We ran hybrid DFT (HSE06) on a neutral C vacancy (next to 3 Nb and 3 Ta) in Ta5Nb3C4 (space group Cm) (36-atom cell) and found that its density of states within about 0.4 eV of the Fermi level is 0.288 states/eV per atom.
When the neutral point defect V_H (12-fold site) in Ba2CdH6 (space group I4/mmm) (45-atom cell) is calculated with DFT-PBEsol, the calculated widest gap near the Fermi level is 1.131 eV and the calculated gap between filled and empty levels is 0.000 eV.
We ran rVV10 on a free-standing 2D crystal of MnPd2O6 (space group P-31m) (2 layers) and found that its mean electron mass is 0.81 electron masses.
We ran DFT-PBEsol on the Cr8N (100) surface (space group P42/mnm) (4.1 Å film) and found that its work function is 4.89 eV.
We ran mBEEF on Hf6Ti6TeS11Se12 (space group P31m) and found that its calculated gap between filled and empty levels is 0.133 eV.
We ran DFT (r2SCAN) on the neutral point defect Al_W in Nb2WAlC2 (space group P63mc) (48-atom cell) and found that its mean outward shift of the defect site's first shell of neighbours is -0.004 Å and its largest shift of a host atom is 0.027 Å.
We ran hybrid DFT (HSE06) on the Hf2ZrC3 (110) surface (space group I4/mmm) (4.6 Å film) (remark: doubtful: it includes the strain energy of another functional's geometry) and found that its surface energy is 1.86 J/m².
We ran hybrid DFT (HSE06) on the point defect P_Se (site 1 of 2) in Ba2SiSSe3 (space group P21/m) (4.17% P) and found that its lattice constant a is 6.952 Å, its lattice constant b is 7.053 Å, its lattice constant c is 9.130 Å, its mean distance from the doped site to its nearest neighbour is 2.232 Å and its change in volume per atom is -0.525 %.